Experimentally, RbCl (phase not stated) has an electron mass of 1.03 m_e (polaron mass, at 5 K or lower, cyclotron resonance). When RbCl [R3m] is calculated with HISS, the electron effective mass is 0.44 mₑ.